First-principles data

According to r2SCAN meta-GGA, a Zn atom (bonded to 4 O; to 5 O without the defect; 2.92 Å from the defect) at interstitial H (charge +1; as a hydroxyl; nearest metals Zn at 2.4 Å, Zn at 2.5 Å, Zn at 2.6 Å, In at 2.7 Å and Zn at 2.9 Å) in InGaZnO4 with an amorphous structure (remark: such values missed their lab check; a learned potential made the glass; includes a lasting rearrangement of the glass) has a ⁶⁷Zn NMR quadrupolar coupling parameter C_Q of 21.9 MHz and an asymmetry parameter η of the electric field gradient tensor of 0.82. According to PBEsol ΔSCF on r2SCAN+rVV10 geometries, a surface Zr atom (bonded to 6 O, and to S of the adsorbate; 1.7 Å below the adsorbate-free surface's top heavy atom; one of 2 alike) beside the adsorbed product of the step OH* + EtSH → SEt* + H2O on (-111)-oriented monoclinic ZrO2 after surface hydroxylation (4.5 × 10¹⁴ OH/cm² in bridging sites) (coverage 0.75 per nm²) (remark: its lab check passed, but had no case like this; the product may have lower forms; less sure for a transition metal in a compound) has a Zr 3d5/2 chemical shift referenced to the substrate's own Zr 3d5/2 line of -0.10 eV. At the HSE06 on r2SCAN+rVV10 geometries level, Pca2₁ Hf0.5Zr0.5O2 with 3.12% Mg on cation sites, compensated by vacancies on 1.56% of O sites ((111) film at +1% biaxial strain, one quasi-random Zr16Hf15MgO63 cell, uniform polarization reversal through the tetragonal structure) (remark: the tetragonal structure is distorted) shows a computed energy band gap (at the transition state) of 5.72 eV. According to HSE06-D3//r2SCAN+rVV10, Me3Al on the unpassivated GaN(10-10) surface (coverage 1.01 per nm², intact) (remark: not checked against measurements; partly dissociated, with a bond stretched by over 18%; counts from the monomer, though the vapour can be largely dimers; at best metastable, as a reacted form is lower in r2SCAN+rVV10) has an E_ads (negative for stable adsorption) of -2.60 eV. According to optB88-vdW//rev-vdW-DF2, the reaction Ti(C6H6)2(g) + 3 SiH3Cl(g) → TiSi2(s) + 2 C6H6(g) + SiHCl3(g) + 4 H2(g) (remark: this method missed its lab check, putting depositions too far uphill) has a ΔE_rxn (electronic) of -1.79 eV, a ΔG at 200 °C with each gas at 1 bar of -3.35 eV, a ΔG at 300 °C with each gas at 1 bar of -3.65 eV and a ΔG at 400 °C with each gas at 1 bar of -3.96 eV. At the r2SCAN meta-GGA level, a Ga atom (bonded to 4 O; 3.44 Å from the defect) at an O vacancy (charge +2; the missing O was bonded to 3 In and 1 Ga; nearest metals In at 2.1 Å, Ga at 2.1 Å, In at 2.4 Å, In at 2.7 Å and Ga at 3.1 Å) in amorphous indium-gallium oxide (2:1 In:Ga) (remark: not checked against measurements; a learned potential made the glass; without the cell's charged background, about 0.2 eV higher per unit of positive charge; with the core hole its sign may differ) shows an initial-state gallium 1s core-electron binding energy minus its mean value in the film without defects of 0.32 eV and an initial-state Ga 1s core-level shift (CLS) from the same atom's binding energy in the pristine structure of 0.18 eV. According to r2SCAN+rVV10, Ru_2/GaAs(110) (clean surface) (lowest form found, including any reaction with the surface) (remark: this method missed its lab check; an atom lies within the surface; it reacts with the surface, and a lower structure may well be missing) has a binding energy per atom relative to isolated adatoms (positive = bound) of 0.55 eV, an energy per metal atom referenced to the bulk phase of the metal of 1.93 eV and a per-atom atomization energy of the supported cluster, to free atoms and the bare surface of 4.74 eV. At the CCSD(T)//ωB97X-D3(BJ) level, the bimolecular gas-phase exchange RuF5 + SiH2Cl2 → RuClF4 + SiH2ClF (remark: not checked against measurements) shows an enthalpy of reaction at 298 K of -118.3 kJ mol⁻¹. At the ωB97M-V//PBE0-D3(BJ) level, the gas-phase reaction Cu(NMe2) → CuH + MeN=CH2 (remark: not checked against measurements) shows a reaction enthalpy at 298 K of 56.4 kJ mol⁻¹, a Gibbs free energy of reaction at 298 K and 1 bar of 14 kJ mol⁻¹, a Gibbs free energy of reaction at 500 K and 1 bar of -15 kJ mol⁻¹ and a Gibbs free energy of reaction at 700 K and 1 bar of -43 kJ mol⁻¹. According to B2GP-PLYP-D3(BJ)//ωB97X-D3(BJ), the gas-phase dissociation GeCl2(PMe3) → GeCl(PMe3) + Cl (remark: not checked against measurements) has a bond dissociation energy at 0 K of 3.96 eV. At the transition-state theory on optB88-vdW//r2SCAN+rVV10 (no better than guessing on published processes) level, the initial uptake of bis(ethylcyclopentadienyl)ruthenium after the inhibitor bis(dimethylamino)dimethylsilane (100 Pa; a full layer wherever it stays) on TiN(111), with a full layer of O in the places of the next N, and H on one O in three versus methylated amorphous SiO2 (a model of SiOCH), with 2.8 Si-CH3 and 1.4 OH per nm² (precursor at 10 Pa) (remark: r2SCAN+rVV10 missed its lab check on sticking probabilities; first steps on ideal surfaces, not a film's selectivity; one patch of a glass that a learned potential made; the slab may have a lower form; this approach missed its lab check on selectivity; uptake on SiOCH may be too high; uptake on oxidised TiN is rough) shows a log₁₀ of the uptake-rate ratio of oxidized TiN to SiOCH at 250 °C of 8.1 and a log₁₀ of the uptake-rate ratio of oxidized TiN to SiOCH at 350 °C of 6.0. According to ωB97M-V//ωB97X-D3(BJ), the gas-phase dissociative ionization e⁻ + TeMe(CF3) → Te(CF3) + CH3⁺ + 2 e⁻ (remark: not checked against measurements) has a minimum energy thermochemically required for the reaction at 0 K of 12.06 eV.